Calculated properties

Calculations on the reaction H(g) + Cl* → HCl(g) (abstraction by a radical) at a surface Si atom on Si(001)-(2×1)-Cl surface (surface supercell of 2.36 nm²) with HSE06-D3(BJ)//r²SCAN+rVV10 with a ωB97M-V cluster correction (remark: r2SCAN+rVV10 missed its lab check on barriers) yield a barrier height referenced to the adsorbed state of 0.52 eV, an ETS relative to separated reactants of 0.53 eV, a backward barrier from the adsorbed products of 1.01 eV and an overall activation energy, largest rise from any state to a later one, with desorption included of 0.53 eV.

Calculations on the reaction GeCl4(g) → GeCl3* + Cl* (dissociative adsorption; GeCl3 goes to the Ge atom and Cl to the Si atom) at the two atoms of one dimer (bare Si and bare Ge) on otherwise H-covered Si(001)-2×1 (2.36 nm² cell) with rev-vdW-DF2//r²SCAN+rVV10 (remark: r2SCAN+rVV10 missed its lab check on barriers) yield a barrier height referenced to the adsorbed state of 0.06 eV, an ETS relative to separated reactants of -0.37 eV, an energy barrier of the reverse step of 2.50 eV and an overall energy barrier (largest rise from any state to a later one) of 0.06 eV.

Calculations on the etch step (*O)3SiF + Cl(g) → (*O)2SiClF + *O• (Cl• breaking the Si-O back bond, from the Si side) on α-cristobalite SiO₂(101) with a surface fluorine density of 4.9 nm⁻² (in-plane cell area of 1.63 nm²) with r²SCAN+rVV10 (remark: this method missed its lab check on barriers; a lower path may exist; semilocal DFT tends to lower or remove radicals' barriers) yield an E_act (adsorbed reactants → TS) of 1.38 eV, an Ea (reverse) of 0.23 eV and an overall energy barrier (largest rise from any state to a later one) of 1.38 eV.

With optB88-vdW//r²SCAN+rVV10, we obtain for the reaction O-H* + Ru(cymene)(chd) → O-Ru(chd)(cymene·H)* (Ru(cymene)(chd) = (1,3-cyclohexadiene)(p-cymene)ruthenium) on β-Si₃N₄(0001) surface with OH and NH densities of 6.0 and 6.0 nm⁻², respectively (supercell area of 1.50 nm²) (remark: r2SCAN+rVV10 missed its lab check on barriers; a lower path may exist; the saddle may be that of another motion; the slab has a lower form) a surface reaction barrier starting from the adsorbed state of 1.48 eV and an ETS relative to the separated reactants of 0.45 eV.